Calculated properties

formula  space group  system  theory  result
Ge1 O9 V3  Cc, no. 9  -  r²SCAN+U  V/N 15 Å3/atom
La6Ir3Ga  Amm2  -  r²SCAN  ρ 9.22 g/cm^3; energy above the convex hull of competing phases 103 meV per atom; cohesive energy E_c 5.40 eV/atom; total DOS at the Fermi energy 0.90 per eV per atom
As2 Bi4 S3  P3̄m1, no. 164  Liᵢ defect  the study of a defect (r²SCAN+rVV10, against HSE06's band edges)  defect formation energy (DFE) with E_F at the center of the band gap, under defect-favoring growth conditions 0.01 eV; interstitial formation energy at mid-gap (elemental reference) -1.98 eV
Ba12 O19 V4  P4/m, no. 83  -  r²SCAN  bulk elastic modulus 74 GPa
SnVO2  R-3m  (0001) surface  r²SCAN  E_ads(H) from r2SCAN -0.32 eV
Ca4 Cr1 N4  Pnma, no. 62  -  r²SCAN  E_f -1.0 eV/atom
As3 Pt7 Sr2 Ti1  I4̄m2, no. 119  -  r²SCAN  ρ 12.36 g/cm^3; energy above the convex hull of competing phases 20 meV per atom; cohesive energy E_c 5.26 eV/atom; total DOS at the Fermi energy 0.37 per eV per atom
BiSb7Te12  C2/m  P on Te's site  the study of a defect (r²SCAN+rVV10, against HSE06's band edges)  defect formation energy (DFE) with E_F at the center of the band gap, under defect-favoring growth conditions 0.39 eV